DFT-PBE run on lutetium aluminum niobium oxide Lu4AlNbO10 (#9), (001) biaxial strain, ε = +4.5% finished: average in-plane normal stress (+ tensile, − compressive) = 5.189 GPa
EAM (force field) run on Fe9PtPd2 (P4/mmm) finished: bulk modulus B0 = 146 GPa
rev-vdW-DF2 run on HfPtS4 (P2/m) finished: average electron effective mass = 0.42 m₀
WC run on eta′-Cu6Sn5, (001) biaxial strain, ε = +3% finished: near-Fermi-level density of states (DOS, window half-width ≈ 0.4 eV) = 0.346 states/eV per atom
rSCAN run on Co2NiMn (I4/mmm) finished: magnetization M = 2.0 μB per atom
Stillinger-Weber (force field) run on ordered Cd0.5Zn0.5Se (#160), +4.5% equibiaxial strain in (0001), other strain components zero finished: lowest zone-centre optic mode frequency (negative when imaginary) = 73.20 cm-1
DFT-PBEsol run on ZrTa3Si4C8 (#119) finished: theoretical density = 7.013 g/cm3, mean nearest-neighbour (NN) spacing = 1.965 Å, lattice parameter a = 6.457 Å, c lattice constant = 9.571 Å, average nearest-neighbor distance at the 4-coordinate Zr site = 2.155 Å
DFT-PBE run on potassium bismuth hafnium oxide KBiHf2O6 (#38) (remark: doubtful) finished: average electron effective mass = 1.15 m₀
DFT-r2SCAN run on titanium osmium phosphide TiOsP (#189), (10-10) biaxial strain, ε = -3% (remark: doubtful: the average over energy may be far from the value at the Fermi level itself, and can even change the other way) finished: near-Fermi-level density of states (DOS, window half-width ≈ 0.2 eV) = 0.657 states/eV per atom
MACE-MPA-0 (machine-learned potential) run on Ti2CrN3 (P-3m1) finished: lowest zone-centre optic mode frequency (negative when imaginary) = 152.1 cm-1
DFT-PBEsol run on Co-Pd compound CoPd (#65), -1% axial strain in the [001] direction finished: longest center-to-vertex distance in the Co coordination polyhedron = 2.698 Å, ⟨ε⊥⟩ = 0.401 %
MACE-MPA-0 (machine-learned potential) run on rhodium silicide Rh3Si2 (#164), (0001) biaxial strain, ε = -2% finished: strain energy per atom = 9.810 meV/atom, average in-plane normal stress (+ tensile, − compressive) = -5.507 GPa